We ran binary-encounter-Bethe (BEB) theory on Hartree-Fock orbitals with an ωB97M-V threshold on gaseous CoS2 (name: cobalt disulfide) (remark: not checked against measurements; Hartree-Fock's electronic state may differ from DFT's; a ground state's spin is unsure) and found that its electron collisional ionisation rate coefficient in a Maxwellian plasma with kT_e = 2 eV is 4.7e-16 m³/s, its electron collisional ionisation rate coefficient in a Maxwellian plasma with kT_e = 3 eV is 3.4e-15 m³/s, its electron collisional ionisation rate coefficient in a Maxwellian plasma with kT_e = 5 eV is 1.9e-14 m³/s and its electron collisional ionisation rate coefficient in a Maxwellian plasma with kT_e = 10 eV is 8.6e-14 m³/s. We ran binary-encounter-Bethe (BEB) theory on Hartree-Fock orbitals with an ωB97M-V threshold on gaseous BMe(NEtMe) (name: (ethylmethylamido)(methyl)boron) (remark: not checked against measurements) and found that its electron collisional ionisation rate coefficient in a Maxwellian plasma with kT_e = 2 eV is 7.5e-16 m³/s, its electron collisional ionisation rate coefficient in a Maxwellian plasma with kT_e = 3 eV is 4e-15 m³/s, its electron collisional ionisation rate coefficient in a Maxwellian plasma with kT_e = 5 eV is 2.1e-14 m³/s and its electron collisional ionisation rate coefficient in a Maxwellian plasma with kT_e = 10 eV is 1e-13 m³/s. When gaseous Sb(vinyl)2 (name: divinylantimony) is calculated with binary-encounter-Bethe (BEB) theory on Hartree-Fock orbitals with an ωB97M-V threshold (remark: not checked against measurements), the electron collisional ionisation rate coefficient in a Maxwellian plasma with kT_e = 2 eV is 9.6e-16 m³/s, the electron collisional ionisation rate coefficient in a Maxwellian plasma with kT_e = 3 eV is 5.5e-15 m³/s, the electron collisional ionisation rate coefficient in a Maxwellian plasma with kT_e = 5 eV is 2.7e-14 m³/s and the electron collisional ionisation rate coefficient in a Maxwellian plasma with kT_e = 10 eV is 1.2e-13 m³/s. We ran binary-encounter-Bethe (BEB) theory on Hartree-Fock orbitals with an ωB97M-V threshold on gaseous Al(vinyl) (name: vinylaluminium) (remark: not checked against measurements) and found that its electron collisional ionisation rate coefficient in a Maxwellian plasma with kT_e = 2 eV is 8.8e-16 m³/s, its electron collisional ionisation rate coefficient in a Maxwellian plasma with kT_e = 3 eV is 4.8e-15 m³/s, its electron collisional ionisation rate coefficient in a Maxwellian plasma with kT_e = 5 eV is 2.2e-14 m³/s and its electron collisional ionisation rate coefficient in a Maxwellian plasma with kT_e = 10 eV is 8.4e-14 m³/s.